Computed values

formula  case  theory  remark  areal density of contacts from the film's O to the electrode's W [per nm²]  shortest length of contacts from the film's O to the electrode's W [Å]  mean length of contacts from the film's O to the electrode's W [Å]  areal density of contacts from the film's Hf to the electrode's W [per nm²]  shortest length of contacts from the film's Hf to the electrode's W [Å]  mean length of contacts from the film's Hf to the electrode's W [Å]
short-circuited W(110)/Pca2_1-Hf₀.₅Zr₀.₅O₂(001)/W(110) heterostructure  8 cation planes thick, ordered alloy, bcc W strained to fit the film, abrupt single-domain model, polarization counted from cubic fluorite, with Hf in place of all the outermost cations at its top interface, polarized away from the top interface, at the interface that the polarization points away from  r2SCAN+rVV10  not checked against measurements  18.9  2.06  2.18  27.8  2.93  3.44